According to r2SCAN-L, a 2D slab of Hf3S3Se2Te (space group #8) (number of layers: 1) has a CBM depth below vacuum of 4.79 eV.
According to AM05, the (001) surface of TlTaSe3 (space group Pnma) (22.1 Å film) has a CBM depth below vacuum of 4.70 eV.
At the r2SCAN level, the (110) face of PbBrI (space group #62) (10.0 Å thin film) shows a CBM depth below vacuum of 3.27 eV.
At the HSE06 level, the (100) surface of CaPtH4 (space group Immm) (7.7 Å film) shows a CBM depth below vacuum of 3.39 eV.
According to r2SCAN, the (010) surface of BeHgZnTe3 (space group Imm2) (8.5 Å film) has a CBM depth below vacuum of 3.61 eV.
According to N12, the (11-20) face of Si3C (space group #187) (8.5 Å thin film) has a CBM depth below vacuum of 4.45 eV.
At the r2SCAN level, the (001) face of NiTi2O5 (space group #63) (4.9 Å thin film) shows a CBM depth below vacuum of 3.01 eV.
At the HSE06 level, the (11-20) face of Ti2NAs (space group #160) (4.7 Å thin film) shows a CBM depth below vacuum of 4.01 eV.
At the r2SCAN level, the (10-10) face of Cs2InBiI6 (space group #148) (10.2 Å thin film) shows a CBM depth below vacuum of 4.04 eV.
At the HSE12 level, the (100) face of Cu2InAlSe4 (space group #121) (5.7 Å thin film) shows a CBM depth below vacuum of 3.68 eV.
At the PBEsol level, the (100) surface of K3InBr4 (space group I4/mmm) (9.8 Å film) shows a CBM depth below vacuum of 1.95 eV.
At the PBEsol level, the (100) surface of RaBe2P2 (space group I4/mmm) (9.4 Å film) shows a CBM depth below vacuum of 3.79 eV.
At the WC level, the (010) face of BiAs3Se6 (space group #11) (3.8 Å thin film) shows a CBM depth below vacuum of 3.73 eV.
At the HSE06 level, the (001) surface of scheelite LuNbO4 (space group I41/a) (8.1 Å film) shows a CBM depth below vacuum of 3.10 eV.
At the r2SCAN level, the (100) face of K2CdGeSe4 (space group #82) (11.3 Å thin film) shows a CBM depth below vacuum of 3.62 eV.
According to r2SCAN, the (100) face of In4GaNAs4 (space group #82) (4.5 Å thin film) has a CBM depth below vacuum of 4.47 eV.
According to HSE12s, the (100) face of SrFeO2Cl (space group #12) (9.5 Å thin film) (remark: not the ground state) has a CBM depth below vacuum of 4.50 eV.
According to rev-vdW-DF2, the (110) face of Pb4SnSSe4 (space group #12) (8.1 Å thin film) has a CBM depth below vacuum of 3.87 eV.
According to HISS+SOC, the (11-20) face of Cd2Zn2Se3Te (space group #160) (10.5 Å thin film) has a CBM depth below vacuum of 3.83 eV.
At the HISS level, the (101) surface of ScCuOS (space group P4/nmm) (6.6 Å film) shows a CBM depth below vacuum of 2.72 eV.
According to rVV10, a sheet of SiSSe (space group P21/c) (2 layers) has a CBM depth below vacuum of 3.56 eV.
At the r2SCAN level, the (100) surface of AgZnPO4 (space group I-4) (7.7 Å film) shows a CBM depth below vacuum of 4.54 eV.
According to vdW-DF2, the (100) surface of K4OBr2 (space group I4/mmm) (12.8 Å film) has a CBM depth below vacuum of 2.51 eV.
According to sX-LDA, a (110)-oriented film of Ga2NP (~9 Å thick, indexed on the ordered crystal's axes, outermost P replaced by As) has a CBM depth below vacuum of 3.97 eV.